First-principles data

crystal	symmetry	system	functional	remark	mean electron mass [m_e]
Bi2 Ge2 Se5	No. 8	-	optB86b-vdW	-	0.16
MgHg2ZnTe4	R3m	-	DFT-r2SCAN	-	0.04
Bi1 Ge1 Sc1 Te4	No. 160	-	r²SCAN+rVV10	doubtful	0.35
Hf1 S4 Sn1	No. 15	freestanding sheet, 2-layer stack	HLE17	-	0.55
Ga2AlP2Sb	Cm	-	TASK	-	0.26
Al1 Ga1 In1 P3	No. 36	-	r²SCAN+D3(BJ)	doubtful	0.34
LaH2I	R-3m	sheet, 1 layer	HSEsol	-	1.03
ordered Ga0.8Al0.2As	No. 8	-	DFT-PBEsol	-	0.04
Ba1 Sn2 Te3	No. 15	-	DFT-PBEsol	-	0.16
Mo1 S1 Se1	No. 160	freestanding sheet, number of layers: 1	r²SCAN+D3(BJ)	-	0.48
Hf4 Mg1 N8 Zn3	No. 5	-	DFT-PBEsol	doubtful: it relaxed to a cell whose proportions differ from the given one's by over 8%	0.63
In4Hf2SnO12	P1	-	DFT-PBEsol	-	0.26
Ac1 Na1 Pb2 S2 Se2	No. 44	-	DFT-r2SCAN	-	0.30
O8 Si1 Ti1 Zr2	No. 6	-	DFT-r2SCAN	doubtful	5.87
O6 Ta2 Zn1	No. 44	-	DFT-r2SCAN	doubtful	0.80
Ag1 O7 S1 Se1 Ta1	No. 40	-	rev-vdW-DF2	doubtful	1.16